DFT results

At the r2SCAN level, La3GaO (Pm-3m) shows a density of states within about 0.4 eV of the Fermi level of 0.650 states/eV per atom.

At the PBEsol level, a neutral rhodium-on-gold antisite in Nb6RhAu (Pm-3) (32-atom host supercell) shows a density of states within about 0.4 eV of the Fermi level of 1.016 states/eV per atom.

According to r2SCAN, CdZn2STe2 (I-4m2) has an energy of formation of -0.6 eV per atom.

According to HSE06, In substituting for Cd (site 4 of 7) in Cd7S6Se (P1) (1 in 14) has a theoretical widest gap near the Fermi level of 1.640 eV and a theoretical gap between filled and empty levels of 0.000 eV.

According to HSE06, a zirconium atom occupying a niobium lattice site in NbRuCo4 (F-43m) (sublattice concentration 1/4) has a density of states within about 0.4 eV of the Fermi level of 0.500 states/eV per atom, a spin polarisation near the Fermi level of -41.49 %, a net spin moment of the cell of 35.69 μB and a largest spin moment on one atom of 2.159 μB.

At the LDA level, the (100) surface of IrAsTe (P21/c) (12.4 Å film) shows an ionization potential of 5.0 eV.

At the r2SCAN level, a titanium atom occupying an yttrium lattice site in YTaN2 (Pnma) (sublattice concentration 1/8) shows a substitution energy of 1.7 eV.

According to r2SCAN, a nickel atom occupying a gold lattice site in PdAu2In (P4/mmm) (sublattice concentration 1/16) has a lattice constant a of 4.046 Å, a lattice constant c of 4.212 Å, a mean distance from the doped site to its 12 nearest neighbours of 2.837 Å and a change in volume per atom of -1.282 %.